Computed values

Q: What does DFT-HSE06 give for N migration by the vacancy mechanism in AlN (wurtzite, charge +3) (remark: not checked against measurements)?
A: The migration barrier (one hop, over the shortest distance, 3.07 Å) is 3.05 eV.

Task: estimate the DFT-r2SCAN result for diffusion of silicon-site phosphorus via silicon vacancies in NiSi (Pnma, No. 62) (orthorhombic).
Answer: migration barrier (at least along [0 1 0]) 1.50 eV, top of the highest hop in which the guest moves 1.24 eV and upper bound on the migration barrier (in all three dimensions) 1.69 eV

Task: estimate the DFT-r2SCAN result for diffusion of interstitial indium in SiC (3C, charge state +3) (remark: this method missed its lab check).
Answer: migration barrier (in all three dimensions) 3.60 eV

Task: estimate the RPA+ on r²SCAN's orbitals result for Ge migration by the interstitial mechanism in BN (zinc-blende, charge +2) (remark: this method missed its lab check).
Answer: migration barrier (in all three dimensions) 4.92 eV

Task: estimate the RPA+ on r²SCAN's orbitals result for diffusion of interstitial zirconium in GaP (charge state 0, unpaired electrons: 2) (remark: r2SCAN's gap at that k-point is only 0.49 eV in one structure, and the RPA is unsure at small gaps).
Answer: migration barrier (in all three dimensions) 1.57 eV

Task: estimate the CCSD(T) embedded in RPA+ result for O migration by the vacancy mechanism in Al2O3 (θ-phase, charge +2) (remark: not checked against measurements).
Answer: migration barrier (one hop, over the second shortest distance, 2.57 Å) 2.05 eV

Q: What does HSE06 on a learned potential's paths give for lead vacancy diffusion in PbSeO₃ (P2₁/m, No. 11) (ion charge: 2, path: the easiest)?
A: The migration barrier is 1.23 eV.

Task: estimate the RPA+ on r²SCAN's orbitals result for diffusion of interstitial gold in C (diamond-cubic, charge state -1).
Answer: migration barrier (in all three dimensions) 7.64 eV

Q: What does DFT-HSE06 give for diffusion of interstitial aluminum in HfO₂ (Pca2₁, No. 29) (polar orthorhombic, charge state +1)?
A: The migration barrier (along [0 0 1]) is 2.30 eV.

Task: estimate the HSE06 on a learned potential's paths result for calcium vacancy diffusion in CaO (ion charge: 2, path: the easiest).
Answer: migration barrier 1.97 eV

Q: What does DFT-HSE06 give for diffusion of interstitial argon in ZnO (charge state 0)?
A: The migration barrier (within the (0 0 1) plane) is 0.65 eV.

Task: estimate the DFT-HSE06 result for diffusion of magnesium-site aluminum via magnesium vacancies in MgO (charge state -1).
Answer: migration barrier (in all three dimensions) 2.18 eV and top of the highest hop in which the guest moves 2.18 eV

Task: estimate the DFT-HSE06 result for diffusion of interstitial beryllium in Ge (charge state +2).
Answer: migration barrier (in all three dimensions) 0.10 eV

Q: What does DFT-r2SCAN give for diffusion of interstitial calcium in GaAs (charge state +2)?
A: The migration barrier (in all three dimensions) is 1.49 eV.

Task: estimate the DFT-HSE06 result for diffusion of sulfur-site selenium via sulfur vacancies in ZnS (F-43m, No. 216) (zinc-blende, charge state 0) (remark: The r2SCAN search in 64 sites also met a path whose top is at only about 2.9 eV; The lowest form's or the saddle's largest moves, in the smaller cell and then in HSE06, add up to over 0.8 Å, so HSE06's value is less sure).
Answer: migration barrier (in all three dimensions) 3.29 eV and top of the highest hop in which the guest moves 2.82 eV

Task: estimate the DFT-r2SCAN result for diffusion of interstitial chlorine in GeO₂ (α-quartz, charge state -1) (remark: this method missed its lab check).
Answer: migration barrier (along [0 0 1]) 0.15 eV

Task: estimate the DFT-HSE06 result for diffusion of interstitial hafnium in Si (charge state 0, unpaired electrons: 2) (remark: If the spin changes on the way, to 0 unpaired electrons, the barrier in HSE06 could be as low as 2.17 eV).
Answer: migration barrier (in all three dimensions) 2.31 eV

Task: estimate the DFT-r2SCAN result for diffusion of interstitial potassium in ZrO₂ (monoclinic, charge state +1) (remark: this method missed its lab check).
Answer: migration barrier (along [0 1 0]) 2.07 eV

Task: estimate the CCSD(T) embedded in RPA+ result for P migration by the interstitial mechanism in SiO2 (α-quartz, charge -1) (remark: this method missed its lab check).
Answer: migration barrier (along [0 0 1]) 1.36 eV

Q: What does RPA+ on r²SCAN's orbitals give for F migration by the interstitial mechanism in InP (zinc-blende, charge -1) (remark: not checked against measurements)?
A: The migration barrier (in all three dimensions) is 1.08 eV.

Task: estimate the RPA+ on r²SCAN's orbitals result for diffusion of interstitial titanium in BAs (zinc-blende, charge state +1, unpaired electrons: 3) (remark: If the spin changes on the way, to 1 unpaired electrons, the barrier in r2SCAN could be as low as 2.75 eV; If the spin changes on the way, to 1 unpaired electrons, the barrier in HSE06 could be as low as 2.76 eV; this method missed its lab check).
Answer: migration barrier (in all three dimensions) 3.37 eV

Q: What does DFT-HSE06 give for diffusion of interstitial tantalum in Sc₂O₃ (Ia-3, No. 206) (bixbyite, charge state +2, unpaired electrons: 3) (remark: If the spin changes on the way, to 1 unpaired electrons, the barrier in r2SCAN could be as low as 2.02 eV; If the spin changes on the way, to 1 unpaired electrons, the barrier in HSE06 could be as low as 2.12 eV)?
A: The migration barrier (in all three dimensions) is 2.29 eV.

Task: estimate the DFT-r2SCAN result for diffusion of interstitial helium in ZrN (Fm-3m, No. 225) (rock-salt).
Answer: migration barrier (in all three dimensions) 1.05 eV

Task: estimate the CCSD(T) embedded in RPA+ result for yttrium vacancy diffusion in Y₂O₃ (bixbyite, charge state -3) (remark: not checked against measurements).
Answer: migration barrier (one hop, over the shortest distance, 3.52 Å) 3.16 eV

Q: What does HSE06 on a learned potential's paths give for diffusion of interstitial zinc in ilmenite-type ZnSiO₃ (ion charge: 2, path: the easiest) (remark: In the semilocal functional, the barrier in all three directions came out 0.06 eV below that of the easiest path, which can't be so. The two calculations each had a search of their own, and differ in their size corrections or in the hops that they took to DFT, so both are that unsure. HSE06's barrier rests on the search for the easiest path, and may be as unsure)?
A: The migration barrier is 1.93 eV.

Q: What does r²SCAN+rVV10 on a learned potential's paths give for zinc vacancy diffusion in ZnTe (ion charge: 2, path: the easiest)?
A: The migration barrier is 1.31 eV.

Task: estimate the DFT-r2SCAN result for diffusion of interstitial hydrogen in CaF₂ (Fm-3m, No. 225) (fluorite-type, charge state +1).
Answer: migration barrier (in all three dimensions) 0.50 eV

Q: What does CCSD(T) embedded in RPA+ give for diffusion of interstitial germanium in GaN (charge state +2) (remark: this method missed its lab check)?
A: The migration barrier (within the (0 0 1) plane) is 0.86 eV.

Q: What does RPA+ on HSE06's orbitals give for diffusion of interstitial silicon in AlAs (charge state +2) (remark: At the highest saddle the closed shell isn't the lowest electronic state)?
A: The migration barrier (in all three dimensions) is 1.40 eV.

Task: estimate the DFT-HSE06 result for H migration by the interstitial mechanism in La2O3 (hexagonal, charge +1) (remark: this method missed its lab check).
Answer: migration barrier (within the (0 0 1) plane) 0.51 eV

Q: What does RPA+ on r²SCAN's orbitals give for diffusion of interstitial tin in Si₃N₄ (β-phase, charge state 0) (remark: this method missed its lab check)?
A: The migration barrier (along [0 0 1]) is 0.10 eV.

Q: What does DFT-r2SCAN give for diffusion of interstitial indium in ZnSe (charge state +1) (remark: this method missed its lab check)?
A: The migration barrier (in all three dimensions) is 0.48 eV.